{"compound": "gas-phase dissociative ionization e⁻ + nBu → nPr⁺ (rearranged) + CH2 + 2 e⁻", "system": "parent molecule: butyl radical", "method": "PBE0-D3(BJ)//ωB97X-D3(BJ)", "remark": "not checked against measurements", "thermochemical threshold at 0 K [eV]": 11.36}
{"compound": "antipolar orthorhombic (Pbca) HfO2 doped with 6.25 cat.% Ti", "system": "polar-phase (111) in-plane lattice, ε∥ = +1%, this phase in its lowest-energy epitaxial orientation, single quasirandom Hf30Ti2O64 supercell", "method": "r2SCAN+rVV10", "effective number of nearest neighbors of Ti": 6.3, "mean Ti bond length [Å]": 2.050, "effective number of nearest neighbors of Hf": 6.8, "mean Hf bond length [Å]": 2.141, "effective number of nearest neighbors of O": 3.4, "mean O bond length [Å]": 2.132}
{"compound": "low-density amorphous InGaZnO4 (5.53 g/cm³)", "system": "O atom (bonded to 3 In; 3.22 Å from the defect) at an O vacancy (charge 0; the missing O was bonded to 3 In and 1 Ga; nearest metals In at 1.5 Å, Ga at 1.8 Å, In at 2.6 Å, In at 2.7 Å and Ga at 3.2 Å)", "method": "HSE06 on r2SCAN geometries", "remark": "such values missed their lab check; a learned potential made the glass; includes a lasting rearrangement of the glass", "¹⁷O NMR quadrupolar coupling parameter C_Q [MHz]": 3.02}
{"compound": "gas-phase dissociation HfCl3(OiPr) → HfCl2(OiPr) + Cl", "method": "PBE0-D3(BJ)//ωB97X-D3(BJ)", "remark": "not checked against measurements", "bond dissociation energy (BDE) at 0 K [eV]": 5.25}
{"compound": "aluminum(III) oxide (Al2O3)", "space_group": "R-3c, rhombohedral", "system": "slip by 1/3[2-1-10] on the (01-12) plane, interplanar spacing 1.35 Å at the slip plane", "method": "r²SCAN", "magnitude of the slip vector [Å]": 4.759}
{"compound": "tetragonal HfO2 (P42/nmc)", "system": "polar-phase (011) in-plane lattice, ε∥ = -3%, this phase in its lowest-energy epitaxial orientation", "method": "r2SCAN+rVV10", "remark": "not checked against measurements; the tetragonal cell is distorted, and is tetragonal only on average", "shortest edge length of the pseudo-cubic unit cell [Å]": 5.074, "middle pseudocubic lattice parameter [Å]": 5.116, "longest pseudocubic lattice constant [Å]": 5.363}
{"compound": "clean (110)-oriented RuAl surface", "system": "C atom (bonded to 2 F and C, and to Ru of the surface; one of 2 alike) of intact adsorbed hexafluorobutadiene, θ = 1.00 nm⁻²", "method": "r2SCAN ΔSCF on r2SCAN+rVV10 geometries", "remark": "not checked against measurements; at best metastable, as a reacted form is lower", "C 1s XPS chemical shift vs. C bonded to 2 F and C in C4F6 vapor with the adsorbate-free substrate's work function added [eV]": -3.68, "initial-state contribution to the C 1s core-level shift relative to C bonded to 2 F and C in gas-phase C4F6 (work function of the adsorbate-free surface added) [eV]": -0.73, "screening contribution to the C 1s binding energy shift with respect to C bound to 2 F and C in gaseous C4F6 (adsorbate-free surface work function added) [eV]": -2.95}
{"compound": "indium and niobium co-doped o-HfO2 (Pbcn), dopant contents 12.5% In and 12.5% Nb of cation sites", "system": "fully relaxed, single Hf24In4Nb4O64 SQS", "method": "HSE06 on r2SCAN+rVV10 geometries", "remark": "not checked against measurements", "HOMO energy relative to the polar Pca2_1 phase, anion-aligned [eV]": -0.31, "conduction band minimum relative to that of the polar Pca21 phase (aligned at the anions) [eV]": 0.13}
{"compound": "bond scission in adsorbed SiBr2Cl2 yielding SiBr2Cl* + Cl* on the Si/Ti-terminated (131) plane of the C54 polymorph of TiSi2 (Miller indices for a < b < c)", "method": "rev-vdW-DF2", "remark": "it probably has a faster way to split", "TS Cl···Si distance (bond cleavage) [Å]": 2.22, "magnitude of the imaginary frequency at the transition state in the rigid-slab approximation [cm⁻¹]": 94, "net charge on the adsorbate at the saddle point (Bader partitioning) [e]": -0.41, "zero-point energy correction to the forward activation energy [eV]": -0.03}
{"compound": "SiH(NMe2)3 adsorbed on Si(110), with one H on each top Si atom", "system": "coverage 0.80 × 10¹⁴ cm⁻², molecular state", "method": "r2SCAN+rVV10", "smallest interatomic distance between non-bonded adsorbate H and surface Si atoms [Å]": 2.91}
{"compound": "Ag_6 cluster on the clean TiC(100) surface", "system": "minimum-energy configuration found, non-reacted with the surface", "method": "r2SCAN+rVV10", "remark": "this method missed its lab check", "binding energy per atom relative to isolated adatoms (positive = bound) [eV]": 0.65, "single-atom removal energy, referenced to an isolated adatom on the surface [eV]": 0.95, "formation energy per atom with respect to bulk metal [eV]": 0.70, "mean adsorption energy per atom relative to free atoms (positive = exothermic) [eV]": 2.47, "splitting energy into 4-atom + 2-atom adsorbed clusters [eV]": 1.25, "splitting energy into 3-atom + 3-atom adsorbed clusters [eV]": 0.99}
{"compound": "tungsten silicide (WSi2)", "space_group": "I4/mmm, tetragonal", "system": "(101) facet, outer planes as cut: W/Si/Si/W at depths of 0.0/1.0/2.0/3.0 Å, axes: 3.2 × 3.2 × 7.9 Å", "method": "RPBE//rev-vdW-DF2", "remark": "not checked against measurements", "surface energy γ (at mid-range chemical potentials) [J/m²]": 3.71}